Q: What does r²SCAN+rVV10 give for H2S [#142]?
A: The shortest H–S bond length is 1.34 Å.

Q: What does r²SCAN give for Sc5Co2Rh [#140]?
A: The minimum Co–Co interatomic distance is 2.16 Å, the shortest Sc–Co bond length is 2.64 Å and the shortest Sc–Rh bond length is 2.83 Å.

Task: estimate the r²SCAN result for Zr5Ru4Ag [#123].
Answer: shortest Zr–Ru bond length 2.82 Å and shortest Zr–Ag bond length 3.00 Å

Q: What does r²SCAN give for Ca3Pd2In3 [#189]?
A: The shortest Pd–In bond length is 2.90 Å and the shortest Ca–Pd bond length is 3.03 Å.

Q: What does r²SCAN+U give for MgFeO(PO4) [Cc]?
A: The shortest P–O bond length is 1.54 Å, the shortest Fe–O bond length is 1.87 Å and the shortest Mg–O bond length is 1.95 Å.

Task: estimate the r²SCAN+U result for BaLa2Cr2O7 [#139].
Answer: shortest Cr–O bond length 1.97 Å, shortest La–O bond length 2.38 Å and shortest Ba–O bond length 2.78 Å

Q: What does r²SCAN+rVV10 give for C14H8Cl2F4Hg2O2 [Cc]?
A: The shortest H–C bond length is 1.08 Å, the shortest C–O bond length is 1.21 Å, the shortest C–F bond length is 1.33 Å, the minimum C–C interatomic distance is 1.38 Å, the shortest Hg–C bond length is 2.06 Å and the shortest Hg–Cl bond length is 2.34 Å.

Q: What does r²SCAN+rVV10 give for LuBr2Cl [#12]?
A: The shortest Lu–Cl bond length is 2.59 Å and the shortest Lu–Br bond length is 2.74 Å.

Task: estimate the r²SCAN result for Y2CuGa3 [#25].
Answer: shortest Cu–Ga bond length 2.43 Å, minimum Ga–Ga interatomic distance 2.53 Å, shortest Y–Ga bond length 3.03 Å and shortest Y–Cu bond length 3.05 Å

Task: estimate the r²SCAN+rVV10 result for CH3EuO7S [P43].
Answer: shortest H–O bond length 0.97 Å, shortest H–C bond length 1.10 Å, shortest C–O bond length 1.26 Å, shortest S–O bond length 1.46 Å and shortest Eu–O bond length 2.31 Å

Task: estimate the r²SCAN result for BaCu3In2 [#63].
Answer: minimum Cu–Cu interatomic distance 2.41 Å, shortest Cu–In bond length 2.65 Å and shortest Ba–Cu bond length 3.43 Å

Q: What does r²SCAN give for Mo3Zn2N [#213]?
A: The shortest Mo–N bond length is 2.12 Å and the minimum Zn–Zn interatomic distance is 2.51 Å.

Q: What does r²SCAN give for ScZr3N [#14]?
A: The shortest Zr–N bond length is 2.24 Å and the shortest Sc–Zr bond length is 3.20 Å.

Q: What does r²SCAN give for Ti5Co4Ga [#123]?
A: The shortest Ti–Co bond length is 2.58 Å and the shortest Ti–Ga bond length is 2.73 Å.

Task: estimate the r²SCAN+rVV10 result for C5H5N5O2 [#2].
Answer: shortest C–H bond length 1.08 Å, minimum N–N interatomic distance 1.13 Å, shortest O–N bond length 1.25 Å and shortest C–N bond length 1.30 Å

Task: estimate the r²SCAN result for Ta4Nb3Mo [P4/mmm].
Answer: shortest Ta–Mo bond length 2.79 Å and shortest Ta–Nb bond length 2.84 Å

Q: What does r²SCAN give for Ta2Rh3 [#43]?
A: The shortest Ta–Rh bond length is 2.60 Å.

Task: estimate the r²SCAN result for YPtSn4 [#63].
Answer: shortest Pt–Sn bond length 2.66 Å, minimum Sn–Sn interatomic distance 3.04 Å and shortest Y–Sn bond length 3.23 Å

Q: What does r²SCAN+U give for Ba2MnF6 [#139]?
A: The shortest Mn–F bond length is 2.05 Å and the shortest Ba–F bond length is 2.60 Å.

Task: estimate the r²SCAN+rVV10 result for Ca6SiBi2 [#189].
Answer: shortest Ca–Si bond length 3.09 Å and shortest Ca–Bi bond length 3.20 Å

Q: What does r²SCAN+U give for Zn2CoF6 [#15]?
A: The shortest Zn–F bond length is 1.95 Å and the shortest Co–F bond length is 1.97 Å.

Q: What does r²SCAN+rVV10 give for C22H14Br2O2 [P-1]?
A: The shortest C–H bond length is 1.08 Å, the shortest C–O bond length is 1.22 Å, the minimum C–C interatomic distance is 1.33 Å and the shortest C–Br bond length is 1.91 Å.

Q: What does r²SCAN give for PrNi2Sb2 [#129]?
A: The shortest Ni–Sb bond length is 2.52 Å and the shortest Pr–Ni bond length is 3.27 Å.

Q: What does r²SCAN+rVV10 give for C10H10Cl2N2O2 [#4]?
A: The shortest H–N bond length is 1.03 Å, the shortest C–H bond length is 1.08 Å, the shortest C–O bond length is 1.22 Å, the shortest C–N bond length is 1.28 Å, the minimum C–C interatomic distance is 1.39 Å and the shortest C–Cl bond length is 1.74 Å.

Task: estimate the r²SCAN result for NaErSi2O6 [#15].
Answer: shortest Si–O bond length 1.59 Å, shortest Er–O bond length 2.13 Å and shortest Na–O bond length 2.37 Å

Q: What does r²SCAN+rVV10 give for BaTeSe [#5]?
A: The shortest Te–Se bond length is 2.63 Å, the shortest Ba–Te bond length is 3.38 Å and the shortest Ba–Se bond length is 3.41 Å.

Task: estimate the r²SCAN result for SrLa14Y [#123].
Answer: minimum La–La interatomic distance 3.68 Å, shortest La–Y bond length 3.79 Å and shortest Sr–La bond length 3.82 Å

Q: What does r²SCAN+rVV10 give for BiInS2 [R-3m]?
A: The shortest Bi–S bond length is 2.86 Å and the shortest In–S bond length is 3.05 Å.

Task: estimate the r²SCAN+U+rVV10 result for LiTlMnCl6 [#149].
Answer: shortest Li–Cl bond length 2.52 Å, shortest Mn–Cl bond length 2.52 Å and shortest Tl–Cl bond length 2.62 Å

Task: estimate the r²SCAN+rVV10 result for C16H8N2 [#2].
Answer: shortest C–H bond length 1.08 Å, shortest C–N bond length 1.16 Å and minimum C–C interatomic distance 1.37 Å

Task: estimate the r²SCAN result for Ra4YIr3O12 [R-3m].
Answer: shortest Ir–O bond length 1.96 Å, shortest Y–O bond length 2.22 Å and shortest Ra–O bond length 2.95 Å

Task: estimate the r²SCAN+U result for Mn2ZrO6 [#12].
Answer: shortest Mn–O bond length 1.83 Å and shortest Zr–O bond length 2.09 Å